Computed values

When a Cl atom (bonded to Hf; 2.3 Å above the adsorbate-free surface's top heavy atom; one of 3 alike) of intact adsorbed HfCl4 on α-quartz SiO2(10-10) with 7.6 vicinal ≡Si-OH per nm² (adsorption density 0.76 nm⁻²) is calculated with PBEsol ΔSCF on r²SCAN+rVV10 geometries (remark: its lab check passed, but had no case like this), the binding energy Eb of the chlorine 2p3/2 level with respect to the vacuum level of the surface without adsorbates (calibrated to one measured line) is 204.95 eV. When a Cl atom (bonded to Si of the surface) of reacted MoO2Cl2 (split into ClMoO2 (on Si) and Cl (on Si)) on bare silicon (111) in the adatom and rest-atom (2×2) reconstruction (adsorption density 0.65 nm⁻²) is calculated with HSE06 ΔSCF on r²SCAN+rVV10 geometries (remark: its lab check passed, but had no case like this; the real surface's full reconstruction is left out; other products may be lower; less sure, as electrons probably drifted into a level that the hole pulls down), the binding energy Eb of the chlorine 2p3/2 level with respect to the vacuum level of the surface without adsorbates (calibrated to one measured line) is 203.69 eV. We ran HSE06 ΔSCF on r²SCAN+rVV10 geometries on a Cl atom (in AlCl2; bonded to Al; accepting 2 H bonds from O) of the adsorbed product of the step O-H* + AlCl3 → O-AlCl2* + HCl on amorphous HfO2 with 6.7 OH per nm² (coverage 0.84 per nm²) (remark: its lab check passed, but had no case like this; one small patch, and a learned potential made the glass; the product may have lower forms) and found that its binding energy Eb of the chlorine 2p3/2 level with respect to the vacuum level of the surface without adsorbates (calibrated to one measured line) is 203.62 eV.